DFT results

w-AlN, interstitial nitrogen complexed with an yttrium dopant on an aluminum site (N_i–Y_Al), charge +2, spin 1/2, about C1 symmetry, nucleus: Al with 4 N at 1.82 to 1.96 Å, 2.79 Å from the atom with the most spin | PBEsol on HSE06 geometries (remark: the isotropic part lacks core polarization) | isotropic hyperfine parameter a for ²⁷Al 33.4 MHz | b(²⁷Al) = (A∥ − A_iso)/2 7.45 MHz
sapphire (Al2O3), technetium dopant on an aluminum site (TcAl), charge -1, spin 1/2, about C3 symmetry, nucleus: Al with 6 O at 1.85 to 2.00 Å, 3.54 Å from the atom with the most spin, mean of 3 alike | DD-PBE0 on HSE06 geometries (remark: the isotropic part lacks core polarization) | isotropic hyperfine parameter a for ²⁷Al 3.54 MHz | b(²⁷Al) = (A∥ − A_iso)/2 0.65 MHz